Ti6O7 in P-1 by DFT (r2SCAN) => bulk modulus K 214 GPa
ordered Mg0.4Cd0.6Te0.2S0.8 in I-4m2 by hybrid DFT (HSE06) => computed direct gap E_g^dir 1.91 eV, computed fundamental gap including spin–orbit effects 1.68 eV
Lu2TiO5 in Cmcm, interstitial Au by r2SCAN, against HSE06's band edges => position of the defect's donor level below E_CBM 1.69 eV, deepest defect energy level (above the VBM or below the CBM, whichever is closer) 1.69 eV, acceptor ionization energy 3.10 eV
MoYO3 in Pnma, (121)-oriented surface, on: anion, u: Mo 0.7 by r2SCAN+U with 0.7 eV on Mo => H adsorption energy at an anion site -0.28 eV